Within PBEsol on r2SCAN+rVV10 geometries, an MFM capacitor at V = 0 (film: Pca21 Hf0.5Zr0.5O2 (001), both electrodes: TiN (111) with Ti termination) (thickness 8 cation planes, ordered alloy, rock-salt TiN strained to the film's in-plane lattice, abrupt single-domain, P relative to the cubic fluorite reference, Mo in place of the metal of the top interface's first electrode plane, P oriented away from the top interface) (remark: the same calculation in HSE06 missed its lab check; the film became distorted at an interface) is found to have an electron Schottky barrier height with polarization pointing away from the interface of 1.15 eV, a Φ_n (P pointing toward the interface) of 0.31 eV, a p-type SBH (polarization away from the interface) of 2.85 eV and a p-type SBH (polarization into the interface) of 3.69 eV.
Within PBEsol on r2SCAN+rVV10 geometries, the Pt(111)/w-AlN(0001)/Pt(111) capacitor in short circuit (8 cation planes thick, fcc Pt strained to fit the film, abrupt single-domain model, with 1 N added for each outermost cation at its top interface, polarized away from the top interface) (remark: the same calculation in HSE06 missed its lab check; an electrode reconstructed) is found to have an electron Schottky barrier height with polarization pointing away from the interface of 3.50 eV, a Φ_n (P pointing toward the interface) of 3.00 eV, a p-type SBH (polarization away from the interface) of 0.71 eV and a p-type SBH (polarization into the interface) of 1.21 eV.
Within PBEsol with a finer k-mesh on r2SCAN+rVV10 geometries, a shorted metal-insulator-metal capacitor with VN(001) electrodes and a wurtzite Al0.67Sc0.33N(0001) dielectric (8-cation-layer film, minority cations ordered in zigzag chains, NaCl-type VN electrodes strained to the film's lattice, monodomain, sharp interfaces) (remark: the same calculation in HSE06 missed its lab check; sensitive to spin) is found to have an electron Schottky barrier height with polarization pointing away from the interface of 1.15 eV, a Φ_n (P pointing toward the interface) of 0.47 eV, a p-type SBH (polarization away from the interface) of 1.38 eV and a p-type SBH (polarization into the interface) of 2.06 eV.
Within LDA on r2SCAN+rVV10 geometries, a shorted capacitor of tetragonal (P42/nmc) Hf0.5Zr0.5O2 (100) between Ir(110) electrodes (8 cation planes thick, ordered alloy, clamped to the polar phase's lattice, pseudocubic indices, fourfold axis in the plane along the polar phase's long axis, fcc Ir strained to fit the film, abrupt single-domain model) (remark: the same calculation in HSE06 missed its lab check) is found to have an average electron Schottky barrier of the top and bottom interfaces of 1.64 eV and a valence band offset to the electrode Fermi level, averaged over both interfaces of 2.56 eV.
the Pt(111)/w-Al0.67Sc0.33N(0001)/Pt(111) capacitor in short circuit (8 cation planes thick, ordered alloy with zigzag chains of the rarer cation, fcc Pt strained to fit the film, abrupt single-domain model, with Ga in place of all the outermost cations at its top interface, polarized toward the top interface) was studied in PBEsol with a finer k-mesh on r2SCAN+rVV10 geometries (remark: the same calculation in HSE06 missed its lab check), where its electron Schottky barrier height with polarization pointing away from the interface equals 1.46 eV, its Φ_n (P pointing toward the interface) equals 1.91 eV, its p-type SBH (polarization away from the interface) equals 1.34 eV and its p-type SBH (polarization into the interface) equals 0.89 eV.
Within spin-polarized r2SCAN+rVV10 on geometries relaxed without spin, a shorted capacitor of tetragonal (P4mm) KNbO3 (001) between V(001) electrodes (17 cation planes thick, ending in KO, bcc V strained to fit the film, started as one domain, polarity named as it started) (remark: the same calculation in HSE06 missed its lab check; the electrode is strained by up to 5.8%; the film split into two opposed domains, so its polarization and field are only means; sensitive to the k-mesh; carriers spilled into the film in r2SCAN+rVV10, so barriers and fields reflect a pinned band edge, not the interface; rough, as the potential in the film isn't linear) is found to have an electron Schottky barrier height with polarization pointing away from the interface of -0.46 eV, a Φ_n (P pointing toward the interface) of -0.44 eV, a p-type SBH (polarization away from the interface) of 2.41 eV and a p-type SBH (polarization into the interface) of 2.39 eV.
Within r2SCAN+rVV10, a shorted capacitor of wurtzite Al0.67Sc0.33N (0001) between Ti-ended TiN(111) electrodes (8 cation planes thick, ordered alloy with zigzag chains of the rarer cation, rock-salt TiN strained to fit the film, abrupt single-domain model, with 1/3 N removed and 1/3 O added for each outermost cation at its top interface, polarized toward the top interface) (remark: the same calculation in HSE06 missed its lab check; the electrode is strained by up to 5.6%) is found to have an electron Schottky barrier height with polarization pointing away from the interface of 0.64 eV, a Φ_n (P pointing toward the interface) of 0.79 eV, a p-type SBH (polarization away from the interface) of 2.67 eV and a p-type SBH (polarization into the interface) of 2.52 eV.
Within LDA on r2SCAN+rVV10 geometries, an MFM capacitor at V = 0 (film: Pca21 Hf0.5Zr0.5O2 (001), both electrodes: RuO2 (100) with O termination) (8 cation planes thick, ordered alloy, rutile RuO2 strained to fit the film, abrupt single-domain model, polarization counted from cubic fluorite, with 1/2 O added and 1/2 H added for each outermost cation at its top interface, polarized away from the top interface) (remark: the same calculation in HSE06 missed its lab check; sensitive to spin; the film became distorted at an interface) is found to have an electron Schottky barrier height with polarization pointing away from the interface of 3.29 eV, a Φ_n (P pointing toward the interface) of 1.78 eV, a p-type SBH (polarization away from the interface) of 0.70 eV and a p-type SBH (polarization into the interface) of 2.21 eV.
Within spin-polarized r2SCAN+rVV10 on geometries relaxed without spin, an Au(001) top electrode / P4mm PbTiO3(001) / SrO-terminated SrRuO3(001) bottom electrode stack under short-circuit conditions (film of 17 cation planes, TiO2-terminated on both sides, cubic SrRuO3 perovskite and fcc gold adopting the film's in-plane lattice, abrupt single-domain model, polarized away from the top interface by spontaneous reversal from the opposite polarity) (remark: the same calculation in HSE06 missed its lab check; the top electrode is strained by up to 5.7%; sensitive to the k-mesh; carriers spilled into the film in r2SCAN+rVV10, so barriers and fields reflect a pinned band edge, not the interface) is found to have an electron Schottky barrier height with polarization pointing away from the interface of 0.94 eV, a Φ_n (P pointing toward the interface) of -0.30 eV, a p-type SBH (polarization away from the interface) of 1.03 eV and a p-type SBH (polarization into the interface) of 2.26 eV.
the Mo(110)/w-Al0.67Sc0.33N(0001)/Mo(110) capacitor in short circuit (8 cation planes thick, ordered alloy with zigzag chains of the rarer cation, bcc Mo strained to fit the film, single domain, with 1/3 F added for each outermost cation at its top interface, polarized away from the top interface) was studied in PBEsol with a finer k-mesh on r2SCAN+rVV10 geometries (remark: the same calculation in HSE06 missed its lab check; an interface reacted), where its electron Schottky barrier height with polarization pointing away from the interface equals 0.84 eV, its Φ_n (P pointing toward the interface) equals 1.12 eV, its p-type SBH (polarization away from the interface) equals 1.92 eV and its p-type SBH (polarization into the interface) equals 1.65 eV.
a polar o-phase (Pca21) Hf0.5Zr0.5O2 (001) layer between two grounded Si-terminated CoSi2 (001) contacts (8 cation planes thick, ordered alloy, fluorite-type CoSi2 strained to fit the film, abrupt single-domain model, polarization counted from cubic fluorite, with 1/2 O added for each outermost cation at its top interface, polarized away from the top interface) was studied in PBEsol with a finer k-mesh on r2SCAN+rVV10 geometries (remark: the same calculation in HSE06 missed its lab check; the electrode is strained by up to 5.1%), where its electron Schottky barrier height with polarization pointing away from the interface equals 2.16 eV, its Φ_n (P pointing toward the interface) equals 1.46 eV, its p-type SBH (polarization away from the interface) equals 1.85 eV and its p-type SBH (polarization into the interface) equals 2.55 eV.
Within PBEsol with a finer k-mesh on r2SCAN+rVV10 geometries, an Al(001) top electrode / P4mm BaTiO3(001) / SrO-terminated SrRuO3(001) bottom electrode stack under short-circuit conditions (17 cation planes terminated by TiO2, cubic perovskite SrRuO3 and fcc Al electrodes strained to the film, abrupt, single domain, P pointing away from the top electrode) (remark: the same calculation in HSE06 missed its lab check; an electrode reconstructed; sensitive to spin; carriers spilled into the film in r2SCAN+rVV10, so barriers and fields reflect a pinned band edge, not the interface) is found to have an electron Schottky barrier height with polarization pointing away from the interface of -0.24 eV, a Φ_n (P pointing toward the interface) of 0.12 eV, a p-type SBH (polarization away from the interface) of 2.07 eV and a p-type SBH (polarization into the interface) of 1.72 eV.
Within PBEsol with a finer k-mesh on r2SCAN+rVV10 geometries, a shorted FeCAP made of (111)-oriented Pca21 Hf0.5Zr0.5O2 and Ru(0001) electrodes (6 cation planes thick, ordered alloy, hcp Ru strained to fit the film, abrupt single-domain model, polarization counted from cubic fluorite, with Zn in place of all the outermost cations and 1 O removed for each outermost cation at its top interface, polarized toward the top interface) (remark: the same calculation in HSE06 missed its lab check) is found to have an electron Schottky barrier height with polarization pointing away from the interface of 1.59 eV, a Φ_n (P pointing toward the interface) of 2.30 eV, a p-type SBH (polarization away from the interface) of 2.42 eV and a p-type SBH (polarization into the interface) of 1.71 eV.
Within PBEsol with a finer k-mesh on r2SCAN+rVV10 geometries, a zero-bias (short-circuit) capacitor with Pt(110) contacts on both faces of a P42/nmc ZrO2(100) layer (8 cation planes, clamped to the polar-phase lattice, pseudocubic indexing, fourfold axis in-plane along the polar phase's long axis, fcc platinum electrodes lattice-matched to the film, ideally abrupt, monodomain) (remark: the same calculation in HSE06 missed its lab check; the electrode is strained by up to 5.3%; an electrode reconstructed) is found to have an average electron Schottky barrier of the top and bottom interfaces of 1.65 eV and a valence band offset to the electrode Fermi level, averaged over both interfaces of 2.35 eV.
the Ta(111)/w-Al0.86Sc0.14N(0001)/Ta(111) capacitor in short circuit (8 cation layers thick, ordered alloy with zigzag minority-cation chains, bcc Ta strained to match the film, abrupt interfaces, single domain) was studied in HSE06 band edges on the r2SCAN+rVV10 line-up (remark: this method missed its lab check; an electrode reconstructed), where its electron Schottky barrier height with polarization pointing away from the interface equals 1.97 eV, its Φ_n (P pointing toward the interface) equals 1.91 eV, its p-type SBH (polarization away from the interface) equals 2.73 eV and its p-type SBH (polarization into the interface) equals 2.79 eV.
Within PBEsol on r2SCAN+rVV10 geometries, a Pt(001) top electrode / P4mm BaTiO3(001) / SrO-terminated SrRuO3(001) bottom electrode stack under short-circuit conditions (film of 17 cation planes, TiO2-terminated on both sides, cubic SrRuO3 perovskite and fcc platinum adopting the film's in-plane lattice, abrupt single-domain model, polarized away from the top interface by spontaneous reversal from the opposite polarity) (remark: the same calculation in HSE06 missed its lab check; sensitive to spin; a band edge is near the Fermi level in r2SCAN+rVV10, so carriers may spill into the film) is found to have an electron Schottky barrier height with polarization pointing away from the interface of 0.27 eV, a Φ_n (P pointing toward the interface) of 0.02 eV, a p-type SBH (polarization away from the interface) of 1.55 eV and a p-type SBH (polarization into the interface) of 1.80 eV.
an MFM capacitor at V = 0 (film: Pca21 ZrO2 (001), both electrodes: HfN (111) with N termination) (8-cation-layer film, NaCl-type HfN coherently strained to it, single domain, atomically abrupt interfaces, cubic fluorite as the polarization reference) was studied in HSE06 band edges on the r2SCAN+rVV10 line-up (remark: this method missed its lab check; an electrode reconstructed), where its electron Schottky barrier height with polarization pointing away from the interface equals 2.40 eV, its Φ_n (P pointing toward the interface) equals 2.46 eV, its p-type SBH (polarization away from the interface) equals 3.15 eV and its p-type SBH (polarization into the interface) equals 3.09 eV.
Within HSE06 band edges on the r2SCAN+rVV10 line-up, a shorted capacitor of polar (Pca21) ZrO2 (111) between Co(0001) electrodes (6 cation planes thick, hcp Co strained to fit the film, abrupt single-domain model, polarization counted from cubic fluorite) (remark: this method missed its lab check; an electrode reconstructed) is found to have an electron Schottky barrier height with polarization pointing away from the interface of 1.79 eV, a Φ_n (P pointing toward the interface) of 1.84 eV, a p-type SBH (polarization away from the interface) of 3.72 eV and a p-type SBH (polarization into the interface) of 3.66 eV.
a shorted capacitor of polar (Pca21) Hf0.5Zr0.5O2 (001) between C-ended TaC(111) electrodes (8 cation planes thick, ordered alloy, rock-salt TaC strained to fit the film, single domain, polarization counted from cubic fluorite) was studied in PBEsol with a finer k-mesh on r2SCAN+rVV10 geometries (remark: the same calculation in HSE06 missed its lab check; an electrode reconstructed; an interface reacted), where its Φ_n (P pointing toward the interface) equals 2.35 eV and its p-type SBH (polarization into the interface) equals 1.74 eV.
a shorted FeCAP made of (001)-oriented Pca21 Hf0.5Zr0.5O2 and Mo(110) electrodes (film of 8 cation layers, cation-ordered alloy, lattice-matched bcc Mo, sharp interfaces and one domain, cubic fluorite as the P = 0 reference, first metal plane of the top electrode made of Nb, P up, toward the top interface) was studied in TASK on r2SCAN+rVV10 geometries (remark: the same calculation in HSE06 missed its lab check), where its electron Schottky barrier height with polarization pointing away from the interface equals 1.86 eV, its Φ_n (P pointing toward the interface) equals 1.43 eV, its p-type SBH (polarization away from the interface) equals 3.48 eV and its p-type SBH (polarization into the interface) equals 3.92 eV.
Within PBEsol on r2SCAN+rVV10 geometries, a shorted capacitor of polar (Pca21) Hf0.5Zr0.5O2 (111) between Pt(111) electrodes (6 cation planes thick, ordered alloy, fcc Pt strained to fit the film, abrupt single-domain model, polarization counted from cubic fluorite, with Ta in place of all the outermost cations and 1/2 O added for each outermost cation at its top interface, polarized toward the top interface) (remark: the same calculation in HSE06 missed its lab check; an electrode reconstructed) is found to have an electron Schottky barrier height with polarization pointing away from the interface of 1.98 eV, a Φ_n (P pointing toward the interface) of 1.77 eV, a p-type SBH (polarization away from the interface) of 2.03 eV and a p-type SBH (polarization into the interface) of 2.25 eV.
a shorted capacitor of tetragonal (P42/nmc) HfO2 (100) between O-ended RuO2(100) electrodes (8 cation planes thick, clamped to the polar phase's lattice, pseudocubic indices, fourfold axis in the plane along the polar phase's long axis, rutile RuO2 strained to fit the film, abrupt single-domain model) was studied in LDA on r2SCAN+rVV10 geometries (remark: the same calculation in HSE06 missed its lab check; the film's middle turned polar; an electrode reconstructed), where its average electron Schottky barrier of the top and bottom interfaces equals 2.54 eV and its valence band offset to the electrode Fermi level, averaged over both interfaces equals 1.71 eV.
a shorted ferroelectric capacitor of (001)-oriented HfO2 (space group Pca2_1) with LaO-terminated LaNiO3(001) electrodes (film thickness 8 cation planes, cubic perovskite LaNiO3 matched to the film, single-domain model with abrupt interfaces, polarization counted from cubic fluorite) was studied in HSE06 band edges on the r2SCAN+rVV10 line-up (remark: this method missed its lab check; the electrode is strained by up to 6.6%; an electrode reconstructed), where its electron Schottky barrier height with polarization pointing away from the interface equals 3.71 eV, its Φ_n (P pointing toward the interface) equals 3.37 eV, its p-type SBH (polarization away from the interface) equals 2.38 eV and its p-type SBH (polarization into the interface) equals 2.72 eV.
a shorted capacitor of tetragonal (P4mm) PbZr0.5Ti0.5O3 (001) between Ag(001) electrodes (16 cation planes thick, ending in (Zr,Ti)O2 below and PbO above, ordered alloy, fcc Ag strained to fit the film, single domain, polarized toward the top interface) was studied in r2SCAN+rVV10 (remark: the same calculation in HSE06 missed its lab check; sensitive to the k-mesh), where its electron Schottky barrier height with polarization pointing away from the interface equals 1.99 eV, its Φ_n (P pointing toward the interface) equals 1.24 eV, its p-type SBH (polarization away from the interface) equals 0.82 eV and its p-type SBH (polarization into the interface) equals 1.57 eV.